Simulation summary

compound & system & functional & remark & result \\
\hline
Si(110) surface with each topmost Si atom bonded to one H atom & etch step (*Si)(*SiH)2SiH + Br2(g) → (*SiH)2SiHBr + *SiBr (Br2 breaking the Si-Si back bond), 1.25 nm² cell & HSE06-D3(BJ)//r2SCAN+rVV10 & not checked against measurements & ΔE$_{rxn}$ from isolated reactants to product -1.65 eV \\
the reaction RuCl(CO)3* → Ru(CO)3* + Cl* on Al/Ru-terminated RuAl(110) & - & RPBE//rev-vdW-DF2 & this method puts whole depositions too far uphill & surface reaction energy ΔE, each adsorbate in its own cell 0.04 eV \\
the reaction HCHO* → HCO* + H* on Ru(0001) precovered with 2.9 CH2CHCH2 per nm² & 1.02 nm² cell & optB88-vdW//rev-vdW-DF2 & not checked against measurements; an adsorbed state may be short-lived & surface reaction energy ΔE, each adsorbate in its own cell -0.34 eV \\
CH$_3$N(CH$_3$)CH$_2$CH$_2$* → N(CH$_3$)$_2$* + C$_2$H$_4$* on Al-terminated Ni$_2$Al$_3$(10$\bar{1}$1) & - & r2SCAN+rVV10//rev-vdW-DF2 & not checked against measurements & surface reaction energy ΔE, each adsorbate in its own cell -0.80 eV \\
LaF3(0001) & ligand transfer F* + Ga(CH3)3 → CH3* + GaF(CH3)2, which hands CH3 to a top La atom (originally bonded to 9 F), 1.33 nm² cell & r2SCAN+rVV10 & not checked against measurements; the ligand ends on another atom & reaction energy from the separated reactants to the separated products 1.63 eV; desorption energy of the product molecule 1.08 eV \\
amorphous Ta3N5 & reaction Ta-N + H2 → Ta-H + H-N of one molecule with one Ta-N bond, mean over 3 typical bonds & r2SCAN+rVV10 & this method missed its lab check on reaction energies; a learned potential made the glass; the search is unsure in glasses with a metal; many such bonds gave no path; at some sites the attacked bond doesn't fully break & ΔE$_{rxn}$ (vs. free molecule + empty glass, negative = favourable) 0.80 eV \\
silanol-terminated SiO$_2$(101) in the α-cristobalite structure, α$_{OH}$ = 4.9 OH/nm² (single silanols only) & reaction O-H* + Co(MeCp)2 → O-Co(MeCp)* + MeCpH (first ligand exchange), 1.63 nm² cell & rev-vdW-DF2//r2SCAN+rVV10 & not checked against measurements; its electronic state is in doubt & reaction energy from separated reactants to separated products 1.43 eV; reaction energy from separated reactants to separated products, best site found 1.17 eV; desorption energy E$_{des}$ (gaseous product) 1.15 eV \\
the reaction CHCCHCCHC* → CHCCHCCH* + C* on Rh(100) & - & optB88-vdW//rev-vdW-DF2 & not checked against measurements & surface reaction energy ΔE, each adsorbate in its own cell -0.20 eV \\